Simulation summary

Calculations on tetragonal AlMnPt2 (space group I4/mmm, #139) with r2SCAN yield an ε_misfit on Si(001) (best match with symmetry retained) of 4.4 %, a minimum coincidence cell area A_min on Si(001) (misfit ≤ 2%) of 133 Å², an epitaxial strain on Si(001) (best simple symmetry-preserving lattice match) of 4.4 % and an ε_misfit on Si(001) (best simple lattice match) of 4.4 %.
Calculations on tetragonal BaLaMgO5B (space group P4bm, #100) with r2SCAN yield an ε_misfit on Si(001) (best match with symmetry retained) of 4.1 %, a minimum coincidence cell area A_min on Si(001) (misfit ≤ 2%) of 133 Å², an epitaxial strain on Si(001) (best simple symmetry-preserving lattice match) of 4.1 % and an ε_misfit on Si(001) (best simple lattice match) of 4.1 %.
With r2SCAN, we obtain for tetragonal dicobalt boride (Co2B) (space group I4/mcm, #140) an ε_misfit on Si(001) (best match with symmetry retained) of 10.5 %, a minimum coincidence cell area A_min on Si(001) (misfit ≤ 2%) of 119 Å², an epitaxial strain on Si(001) (best simple symmetry-preserving lattice match) of 10.5 % and an ε_misfit on Si(001) (best simple lattice match) of 10.5 %.
Calculations on Heusler MnCo2Si with r2SCAN yield an ε_misfit on Si(001) (best match with symmetry retained) of 2.5 %, an epitaxial strain on Si(001) (best simple symmetry-preserving lattice match) of 2.5 % and an ε_misfit on Si(001) (best simple lattice match) of 2.5 %.
With r2SCAN, we obtain for tetragonal Ni3Mn2Ge (space group P4/mmm, #123) an ε_misfit on Si(001) (best match with symmetry retained) of 0.6 %, a minimum coincidence cell area A_min on Si(001) (misfit ≤ 2%) of 15 Å², an epitaxial strain on Si(001) (best simple symmetry-preserving lattice match) of 0.6 % and an ε_misfit on Si(001) (best simple lattice match) of 0.6 %.